1. ordered Ga₀.₈Al₀.₂P(100) slab (space group I4̄m2, #119), 5.8 Å film: RPBE electron affinity 4.71 eV
2. Ga₂AlIn₃S₃Se₃, two-dimensional structure: PBEsol (remark: doubtful) electron affinity 4.24 eV
3. MnC₂O₆ (space group P2₁/c, #14), two-dimensional structure, 2 layers: PBE+D3(BJ) electron affinity 6.74 eV
4. SnCdO₃(100) slab (space group C2/m, #12), 17.4 Å film: r2SCAN electron affinity 5.99 eV
5. alpha-GeTe(112̄0) slab, 12.7 Å film: RPBE electron affinity 3.97 eV [measured: GeTe (R3m): electron affinity 4.2 eV (2e+20 carriers per cm³, from Al-Al2O3-GeTe junction, tunnelling)]
6. GaBP2 (space group P3m1), (11-20) surface, 7.0 Å film: PBEsol electron affinity 4.30 eV
7. ordered RbCl₀.₅Br₀.₅(110) slab (space group P4/mmm, #123), 8.7 Å film: PW91 electron affinity 1.68 eV
8. ordered W₀.₅Mo₀.₅O₃ (space group Pm, #6), two-dimensional structure, 2 layers: LDA (remark: doubtful) electron affinity 7.32 eV
9. Sn2PtS2Se4 (space group Cm), sheet, 2 layers: LDA (remark: doubtful) electron affinity 5.24 eV
10. Ga2BAs3 (space group Imm2), (100) surface, 7.6 Å film: revPBE+D3(BJ) electron affinity 4.13 eV
11. BaSb2O6 (space group P-31m), (11-20) surface, 10.8 Å film: PBE0@PBE electron affinity 4.12 eV
12. ordered GaTe₀.₅Se₀.₅ (space group R3m, #160), two-dimensional structure, 1 layer: PBE+D3(BJ) (remark: doubtful) electron affinity 4.17 eV